Calculated properties

formula & space group & system & method & result \\
\hline
tetragonal GaAgPt2 & P4/mmm, No. 123 & substitutional Ge impurity at the Ga site, 1 in 8 & r²SCAN & electronic density of states near the Fermi level (within about 0.4 eV) 0.246 states/eV per atom \\
monoclinic PtSnVS6 & Cm, No. 8 & neutral S monovacancy (next to 2 Sn and 1 V), 27-atom cell & rVV10 & electronic density of states near the Fermi level (within about 0.4 eV) 0.368 states/eV per atom; DOS spin polarization near EF 59.71 %; total magnetic moment per cell 4.994 μB; largest on-site spin moment 1.616 μB \\
hexagonal Co3Si & P63/mmc, No. 194 & substitutional Pb impurity at the Co site, 1 in 18 & r²SCAN+rVV10 & electronic density of states near the Fermi level (within about 0.4 eV) 1.061 states/eV per atom \\
tetragonal Pd5YMgP2 & P4/mmm, No. 123 & neutral Mg monovacancy, 36-atom cell & r²SCAN & electronic density of states near the Fermi level (within about 0.4 eV) 0.251 states/eV per atom \\